Simulation summary

Al₂O₃(0001) (α phase) with a fluorinated surface of 5.1 terminal and 5.1 bridging F per square nanometre, etch step *AlF2 + HCl(g) → *AlF2-Cl + H (on 1 O) (HCl splitting its H-Cl bond), lateral cell size: 1.37 nm² | r2SCAN+rVV10 | Al-Cl distance at the transition state (a bond that the reaction forms) 2.33 Å | scissile Cl–H bond length in the transition structure 1.46 Å | lower limit on the imaginary-mode frequency ν_i at the saddle point 589 cm⁻¹